C-doped asymmetric Σ75 (3 -4 0)/(2 -11 10) grain boundary (52.2°) in CsCl-type NiAl, lowest arrangement found, 1.63 solute atoms per nm²
functional: r2SCAN
remark: not checked against measurements; the solute changed the boundary's structure
mean segregation energy E_seg per solute atom referenced to the lowest-energy site in bulk NiAl (negative = favorable): -2.00 eV